Calculated properties

[HISS] missing O atom near the interface of amorphous SiO2 with amorphous InGaZnO4, distance to interface 1 = 4.2 Å, in a-InGaZnO4, nearest neighbors 1 × Ga, 2 × In (remark: one site in one model; shallow levels aren't counted; a nearby site is lower; a lower state of another sort isn't counted; a lower structure may be missing): equilibrium charge state for EF = E_VBM of a-InGaZnO4 = 2 e, stable charge state with the Fermi level at the conduction band minimum of a-InGaZnO4 = 0.00 e
[HISS] O-deficient site (V_O) with added N close to the a-Al2O3/a-InGaZnO4 interface, at a depth of 2.4 Å in amorphous InGaZnO4 from interface 1 (remark: one site in one model; shallow levels aren't counted; a nearby site is lower; a lower state of another sort isn't counted; includes a wider rearrangement of the stack; its depth differs with its charge): equilibrium charge state for EF = E_VBM of a-InGaZnO4 = 3 e, stable charge state with the Fermi level at the conduction band minimum of a-InGaZnO4 = -1 e